First-principles data

Q: What does r²SCAN+rVV10 give for HCl/Si(100) at a coverage of 1.7 HCl per nm², starting from the clean p(2×2) buckled-dimer surface (surface unit cell of 1.18 nm²) (remark: from a provisional projection)?
A: The mean ICOHP of the intact back bonds to Si before the modification (surface Si bonded to 1 Cl of the added atoms) is -5.59 eV and the mean ICOHP of the intact back bonds to Si after the modification (surface Si bonded to 1 Cl of the added atoms) is -5.30 eV.

Q: What does harmonic transition-state theory on RPBE//rev-vdW-DF2 give for the reaction Sc(CH3)Cp2* → ScCp2* + CH3* on Al/Sc-terminated Al3Sc(111) (remark: the barrier may be far too high, as the path may not begin at the reactant's lowest pose; the saddle is mainly another motion than the bond's breaking)?
A: The log10 of the forward rate constant in s⁻¹ (200 °C) is 7.4, the log10 of the forward rate constant in s⁻¹ (300 °C) is 8.4, the log10 of the forward rate constant in s⁻¹ (400 °C) is 9.1 and the log10 of the backward rate constant in s⁻¹ (300 °C, per site at unit coverages) is 4.8.

Q: What does HSE give for gadolinium-doped tetragonal ZrO2 (space group P42/nmc) with Gd on 12.5% of its cation sites and compensating vacancies on 3.12% of its O sites (cell and ions relaxed to zero stress, single Zr28Gd4O62 SQS cell) (remark: the same calculation in r2SCAN+rVV10 missed its lab check; the tetragonal cell is distorted, and is tetragonal only on average; the cell is held, and may deform if free)?
A: The mean static permittivity (at fixed strain) is 35.1, the lowest principal static permittivity (at fixed strain) is 30.5, the middle principal static permittivity (at fixed strain) is 33.5 and the highest principal static permittivity (at fixed strain) is 41.4.

Q: What does ωB97M-V//ωB97X-D3(BJ) give for electron-impact ion-pair formation of Pt⁺ and S⁻ from gas-phase PtS (remark: not checked against measurements; unsure, as CCSD(T) disagrees; includes a large, rough spin-orbit shift)?
A: The thermochemical threshold energy at 0 K is 10.24 eV.

Task: estimate the RPBE//rev-vdW-DF2 result for the reaction Ta(CH3)F4* + H* → TaF4* + CH4* on Al-terminated Al3Ta(110) (remark: a lower minimum lies just before the saddle).
Answer: activation barrier from the separately adsorbed reactants 0.28 eV

Q: What does r²SCAN+rVV10 give for the band of the scissor of NH2 bonded to Si (4 modes per cell) at the reacting site before the step N-H* + Hf(MeCp)2Me(OMe) → N-Hf(MeCp)2(OMe)* + CH4 on β-Si3N4(0001) with 6.0 NH2 and 6.0 NH per nm² (1.5 nm² cell) (remark: such values missed their lab check in r2SCAN+rVV10)?
A: The harmonic wavenumber of the band's lowest mode is 1522 cm-1, the harmonic wavenumber of the band's highest mode is 1533 cm-1, the harmonic wavenumber (as seen by a field normal to the surface) is 1533 cm-1 and the harmonic wavenumber (as seen by a field parallel to the surface) is 1524 cm-1.

Q: What does LAK on r²SCAN geometries give for an In atom (bonded to 6 O; to 5 O without the defect; 2.56 Å from the defect) at interstitial H (charge -1; as a hydroxyl; nearest metals In at 2.6 Å, Ga at 2.7 Å, In at 2.7 Å, In at 2.7 Å and In at 2.8 Å) in amorphous indium gallium zinc oxide with an atomic ratio of In:Ga:Zn = 10:1:1 (remark: such values missed their lab check, which had only other elements; a learned potential made the glass; it may ionize in a larger cell; metals trap two of the electrons, and in HSE06 such forms are almost never as stable as charge +1)?
A: The quadrupole coupling C_Q of ¹¹⁵In is -169 MHz.

Task: estimate the PBE0-D3(BJ)//ωB97X-D3(BJ) result for gaseous RuMeCl2⁻ (triplet, anion of: dichloro(methyl)ruthenium) (remark: the singlet is spin-contaminated, so the true gap is probably about twice this).
Answer: electronic energy of the singlet relative to the triplet 0.37 eV

Q: What does ωB97M-V without VV10//ωB97X-D3(BJ) give for gaseous GeCl2(OEt) (name: dichloro(ethoxo)germanium)?
A: The dipole moment is 2.63 D.

Q: What does ωB97M-V with measured sublimation enthalpies and rev-vdW-DF2's formation energy of the solid give for the reaction Ni(dmap)2(g) + 3 SiH2Cl2(g) → NiSi2(s) + CH3N(CH3)CH2C(CH3)O(g) + CH3NCH2(g) + SiCl2(g) + 3/2 C2H2(g) + 5/2 H2(g) + 4 HCl(g) + H2O(g) (dmap: 1-dimethylamino-2-propoxide) (remark: this method missed its lab check)?
A: The reaction enthalpy at 298 K is 7.96 eV.

Task: estimate the r²SCAN+rVV10//rev-vdW-DF2 result for atomic Si adsorbed on Si-terminated C49-TiSi2(021) (axes a < c < b) (remark: the same calculation in rev-vdW-DF2 missed its lab check).
Answer: formation energy (against SiH4(g) and H2(g)) -0.20 eV

Task: estimate the scalar-relativistic r²SCAN result for an isolated neutral Fe–Br atom pair (lowest electronic state found, positive when Br carries the partial positive charge).
Answer: dipole moment (2 Å apart) -3.29 D

Task: estimate the HSE result for HfO2 in the polar orthorhombic Pca2_1 structure with Gd replacing 6.25% and Ce replacing 3.12% of the cations, charge-balanced by vacancies on 1.56% of the O sites (cell and ions relaxed to zero stress, single Hf29Gd2CeO63 SQS cell) (remark: not checked against measurements).
Answer: lattice constant a 5.270 Å, lattice constant b 5.068 Å and lattice constant c 5.107 Å

Q: What does PW6B95-D3(BJ)//ωB97X-D3(BJ) give for the gas-phase reaction of RhCl(PF3)2 with H2 giving the oxidative-addition product RhH2Cl(PF3)2 (remark: the same calculation in ωB97M-V missed its lab check on activation energies)?
A: The transition-state enthalpy at 298 K (relative to the separated reactants, singlet path, step 2 of 2) is -28.2 kJ/mol.

Q: What does rev-vdW-DF2 give for the dissociation of adsorbed CHNH into adsorbed CNH and H on the Al/Co-terminated CoAl(110) surface (remark: this method missed its lab check)?
A: The activation barrier from the adsorbed reactant is 0.99 eV.

Task: estimate the r²SCAN+rVV10 result for magnesium-doped ZrO2, monoclinic P21/c polymorph, 3.12% cation-site substitution, 1.56% of O sites vacant as compensation (film constrained in plane to the (111) net of the polar phase, biaxially strained by -1%, own lowest-energy orientation, alloy modeled by one Zr31MgO63 SQS) (remark: the monoclinic phase is strongly distorted).
Answer: effective coordination number of Mg 4.8, mean bond length of Mg 2.076 Å, effective coordination number of Zr 6.3, mean bond length of Zr 2.130 Å, effective coordination number of O 3.2 and mean bond length of O 2.132 Å

Task: estimate the HSE result for Ru at an interstitial site in CuAu-ordered AlGaAs2 [P-4m2] (chemically ordered alloy) (remark: a lower state may be missing; this method missed its lab check).
Answer: highest stable charge 2 e and lowest stable charge 0.00 e

Q: What does ωB97M-V//r²SCAN+rVV10 give for the reaction CH3* + H* → CH4(g) (recombinative desorption) at two bonded surface atoms (Ga-CH3 and N-H) on otherwise clean GaN(10-10) at ε∥ = +3.0% (surface cell area 1.40 nm²) (remark: r2SCAN+rVV10 missed its lab check on barriers)?
A: The activation barrier is 2.55 eV and the reverse barrier (from the adsorbed products) is 1.14 eV.

Task: estimate the rev-vdW-DF2 result for HCN on the Si/Ti-terminated (0001) surface of Ti5Si3 (remark: this method missed its lab check on binding energies; the program warned about an electronic state).
Answer: harmonic free energy of adsorption at 10 Pa (200 °C) -2.91 eV, harmonic free energy of adsorption at 10 Pa (300 °C) -2.65 eV and harmonic free energy of adsorption at 10 Pa (400 °C) -2.39 eV

Q: What does ωB97M-V//ωB97X-D3(BJ) give for the gas-phase dissociation MoO2Cl2(py)⁻ → MoOCl2(py)⁻ + O (py: pyridine) (remark: not checked against measurements; spin-contaminated)?
A: The dissociation energy at 0 K is 6.03 eV.

Task: estimate the HSE06 (relaxed in HSE06) result for nitrogen incorporated in place of oxygen in an amorphous oxide of In, Ga and Zn in the atomic ratio 2:3:1 (in place of an O atom that had two Ga neighbors at 1.84 and 1.87 Å and one In neighbor at 2.07 Å) (remark: a learned potential made the glass; not checked against measurements, and a related check on crystals missed; the RPA puts such levels lower in energy; one site in one model; the glass itself moved as HSE06 relaxed it).
Answer: transition level below conduction band (+1/-1) 1.42 eV

Task: estimate the HSE06 + transition-state theory with a kT/h prefactor result for Si_2O≡Si dangling bond near the interface in Si(001)/SiO2/HfO2 (0.5 Å into the Si from interface 4, the lower (001) face of Si against SiO2, total charge 0, reaction: Si-H + HCl → Si-Cl + H2) (remark: one path at one site in one model; not checked against measurements).
Answer: log10 of the zero-point-corrected forward rate per second (at 125 °C) -0.6, log10 of the zero-point-corrected forward rate per second (at 400 °C) 5.1, log10 of the zero-point-corrected reverse rate per second (at 125 °C) -4.6 and log10 of the zero-point-corrected reverse rate per second (at 400 °C) 2.8

Task: estimate the ωB97M-V/SMD//B3LYP-D4 result for the third transition state in the aqueous cleavage of the Si-N bond of SiF3-NHSiH3 (a cluster model of silicon nitride) by H2F3⁻ (3 further explicit waters, etchant at 1 mol/L, associative path; at this point: Si-O forms).
Answer: Si-N Wiberg bond order (bond to the leaving group) 0.49, intrinsic atomic orbital charge on the central Si 2.04 e, intrinsic atomic orbital charge on the leaving N -0.97 e and Si-O Wiberg bond order (forming bond) 0.04

Task: estimate the rev-vdW-DF2 on r²SCAN+rVV10 geometries result for K adatom on free-standing 1H-WS2 monolayer with a WS_6 vacancy, one W removed with all six nearest S (remark: not checked against measurements; the empty opening is metastable; leaving the opening costs more).
Answer: barrier to pass through the sheet from where it lands 1.27 eV